DFT results

- amorphous In₂O₃, mean spectrum of 8 random O atoms, quenched structure 5, no defects, broadening of 1 eV, energy axis shifted so the ZnO peak matches experiment: r²SCAN with half a core hole (remark: such values missed their lab check; a learned potential made the glass) onset of the O K-edge absorption (where the cross-section reaches 0.25 Mb) 531.24 eV, centroid of the O K-edge absorption (over 528 to 548 eV) 538.27 eV, peak energy of the O K-edge absorption (1st of 2 peaks) 533.5 eV, peak energy of the O K-edge absorption (2nd of 2 peaks) 539.3 eV
- V_O + 2F defect close to the a-SiO₂/1L-MoS₂ interface, 1.8 Å into the a-SiO₂ from interface 1: HISS (remark: one site in one model; includes a wider rearrangement of the stack; not checked against measurements) binding energy (positive if bound) relative to 2 free F atoms (Fermi level at the VBM of monolayer MoS2) 11.12 eV